Simulation summary

| Formula | Case | Functional | Remark | Ni-Si bond length (min) [Å] | Longest Ni–Si bond [Å] | Surface–adsorbate Ni–O bond length [Å] |
|---|---|---|---|---|---|---|
| bare (010) surface of NiSi (space group Pnma, b < a and b < c) | surface Ni atom (bonded to 4 Si, and to O of the adsorbate; 0.1 Å above the adsorbate-free surface's top heavy atom) beside intact adsorbed acetic acid, coverage = 0.89/nm2 | r²SCAN+rVV10 | the thin slab distorts; the surface is metastable, as it has a lower form; at best metastable, as a reacted form is lower | 2.21 | 2.33 | 2.07 |